MgNb2Rh3 in P4/mmm, no. 123 by DFT (PBEsol) → volume 15.2 Å^3/atom
AgPbIrH6 in P3m1, no. 156 by TASK → directionally averaged hole effective mass (harmonic mean) 0.781 m_0
ditungsten nitride in P63/mmc, no. 194, +4.5% biaxial strain in the (10-10) plane by r2SCAN meta-GGA (remark: doubtful) → strain energy per atom 81.06 meV/atom
CdZn4S4Se in R3m by HSE06 hybrid DFT → calculated minimum vertical band gap 1.819 eV
Cs2PbCl4Br2 in I4/mmm, no. 139, on the lattice of Cs2GeCl4Br2 by DFT-LDA → frequency of the lowest Γ-point optical mode (negative values denote imaginary frequencies) 44.81 1/cm
K2Mg2AsBi in P4mm by MN15 → calculated minimum vertical band gap 2.034 eV
MgMn3SeTe3 in C2, on the lattice of MgMn3STe3 by HISS (remark: doubtful) → largest local spin magnetic moment μ_spin 4.614 μ_B
Al4NAs2Sb in I-4, no. 82, on the lattice of Ga4NAs2Sb by BEEF-vdW (remark: doubtful: the gap is so narrow that the bands may be crossed or inverted) → calculated minimum vertical band gap 0.242 eV
GaB3P4 in Cm, no. 8 by r2SCAN meta-GGA → directionally averaged hole effective mass (harmonic mean) 0.322 m_0, G_H 119.0 GPa, polycrystalline Young's modulus (Hill) 277.0 GPa, maximum zone-centre phonon frequency ω_max of the modelled cell 748.5 1/cm, ΔE_mix vs. P63mc BP and P63mc GaP 217.4 meV/atom, ν_H 0.164
PbZn4Se3Te2 in R3m, no. 160 by r²SCAN+rVV10 → formation energy per atom -0.58 eV per atom
BaHgAsH in P4/nmm, no. 129, -1.5% biaxial strain in the (001) plane, other dimensions held by r2SCAN meta-GGA → frequency of the lowest Γ-point optical mode (negative values denote imaginary frequencies) 11.44 1/cm
palladium dioxide in P-3m1, no. 164 by rVV10 (remark: doubtful: it relaxed to a cell whose proportions differ from the given one's by over 8%) → G_H 47.15 GPa, polycrystalline Young's modulus (Hill) 117.9 GPa, elastic stiffness coefficient c11 300.1 GPa, elastic stiffness coefficient c12 79.95 GPa, elastic stiffness coefficient c13 34.15 GPa
ordered Ba0.8Sr0.2O in I4/m, no. 87 by DFT-LDA (remark: doubtful) → electron effective mass m* 0.51 m_0
K6O2S in P-31m, no. 162, at 1.5 GPa by PET-OMat-S (machine-learned potential) (remark: without LO-TO splitting) → highest Γ-point phonon frequency 304 1/cm
Ca3Ga2As4 in C2/c by r2SCAN meta-GGA → formation energy per atom -1.03 eV per atom
GaBAsSb in Pmm2, no. 25, at 3 GPa by TPSS → D(E) averaged from about 0.2 eV below to about 0.2 eV above E_F 0.046 states/eV per atom